- Hf2N2Se (space group P-3m1, trigonal): PBEsol calculated lowest direct bandgap 1.760 eV
- Sn4PbTe5 (space group I4): HISS (remark: doubtful: the cell's symmetry or starting geometry may have kept it from a lower structure) calculated lowest direct bandgap 0.465 eV